Calculations on Al_4 on clean C54 TiSi$_{2}$(001) (most stable horizontal arrangement) with r2SCAN+rVV10 (remark: the thin slab distorts; the surface is metastable, as it has a lower form) yield a r$_{min}$(Al-Al) within the cluster of 2.54 Å, a shortest distance to a surface Si atom of 2.39 Å, a total Hirshfeld spin moment of the cluster of 0.0 Bohr magnetons and a cluster–substrate binding energy excluding the relaxation of the detached cluster (positive = bound) of 9.32 eV.